Computed values

## AgZnPO$_4$ (#82), (100) surface plane, film thickness 10.2 Å
DFT-LDA results
remark: doubtful: it includes the strain energy of another functional's geometry
surface energy: 0.67 J/m²

## Ag-Al compound Ag$_3$Al (#166), (11$\bar{2}$0) surface plane, film thickness 7.2 Å
SG4 results
remark: doubtful: it includes the strain energy of another functional's geometry
surface energy: 1.16 J/m²

## ScHfIr2 (I4/mmm), (100) surface, 4.4 Å film
PET-OMAD-S (machine-learned potential) results
surface energy: 1.78 J/m²

## RuCoPbO$_6$ (ruthenium cobalt lead oxide) (#149), (11$\bar{2}$0) surface plane, film thickness 7.6 Å
DFT (PBEsol) results
remark: doubtful
surface energy: 0.90 J/m²

## Cr4AlGeC2 (P-6m2), (11-20) surface, 5.7 Å film
r2SCAN meta-GGA results
remark: doubtful: the reference from which the result counts may be unsound
surface energy: 1.82 J/m²

## Sc-Co-Pd compound Sc$_3$Co$_2$Pd (#123), (110) surface plane, film thickness 6.7 Å
r2SCAN meta-GGA results
surface energy: 1.73 J/m²

## MgNiSi (P4/nmm), (100) surface, 9.6 Å film
WC results
surface energy: 1.50 J/m²

## YAgSe$_2$ (yttrium silver selenide) (#113), (100) surface plane, film thickness 6.6 Å
MACE-MPA-0 (machine-learned potential) results
surface energy: 0.42 J/m²